DFT results

GGA-PBE run on BaCu2 in P6/mmm finished: formation energy = -0.04 eV/atom
r²SCAN run on Bi4Cd3Na2Sn in Cm, spin polarization neglected finished: formation energy = -0.16 eV/atom